Simulation summary

Compound & Case & Functional & Remark & E$_{a}$ (from the adsorbed state) [eV] & ΔE‡ relative to separated reactants [eV] & Reverse barrier from the adsorbed products [eV] \\
\hline
low-cristobalite SiO$_{2}$(101) carrying 4.9 single (Q³) SiOH groups per 100 Å² & reaction O-H* + Ge(OMe)4 → O-Ge(OMe)3* + MeOH (first ligand exchange), 1.63 nm² supercell & RPBE//r2SCAN+rVV10 & r2SCAN+rVV10 missed its lab check on barriers & 0.95 & 0.87 & 1.05 \\